AgAs3O8 in C2/m by r2SCAN meta-GGA -> first-neighbor distance r(As–O) 1.62 angstrom, first-neighbor distance r(Ag–O) 2.26 angstrom
Mn8TaTi3 in P3m1 by r2SCAN meta-GGA -> nearest-neighbour Mn–Mn distance 2.41 angstrom, nearest-neighbour Ti–Ti distance 2.85 angstrom, first-neighbor distance r(Ti–Ta) 2.87 angstrom
Ag2CaP2 in I4/mmm by r2SCAN meta-GGA -> nearest-neighbour P–P distance 2.25 angstrom, first-neighbor distance r(Ag–P) 2.64 angstrom, first-neighbor distance r(Ca–P) 3.16 angstrom
TiZn6 in R-3m by r2SCAN meta-GGA -> nearest-neighbour Zn–Zn distance 2.46 angstrom, first-neighbor distance r(Ti–Zn) 2.72 angstrom
Li4Tb3BiSe8 in R-3m by r2SCAN meta-GGA -> first-neighbor distance r(Li–Se) 2.82 angstrom, first-neighbor distance r(Tb–Se) 2.87 angstrom, first-neighbor distance r(Bi–Se) 2.92 angstrom
CsBe2UF8 in R32 by r2SCAN+U -> first-neighbor distance r(Be–F) 1.48 angstrom, first-neighbor distance r(U–F) 2.34 angstrom, first-neighbor distance r(Cs–F) 3.09 angstrom
Bi3Cu2O14Sb3 in C2/m by r2SCAN+U -> first-neighbor distance r(Cu–O) 1.88 angstrom, first-neighbor distance r(Sb–O) 1.94 angstrom, first-neighbor distance r(Bi–O) 2.38 angstrom
AlAsTe in P213 by r2SCAN meta-GGA -> first-neighbor distance r(Al–As) 2.57 angstrom, first-neighbor distance r(As–Te) 2.59 angstrom